Computed values

an O vacancy in amorphous InGaZnO4 of low density (5.24 g/cm³) (168-atom sample no. 5, Fermi level at the conduction band minimum, against ½O2) was studied in HSE06 (remark: a learned potential made the glass; not checked against measurements; corrected for the glass's own relaxation), where its formation energy at the most stable site in charge state +2 equals 2.08 eV.